DFT results

r2SCAN+rVV10 predicts that Ag$_{2}$AsInSe$_{4}$ (P1) has a mean Bader basin volume (Ag) of 20.0 Å³, a mean Bader basin volume (In) of 17.9 Å³, a mean Bader basin volume (As) of 19.2 Å³ and a mean Bader basin volume (Se) of 26.2 Å³.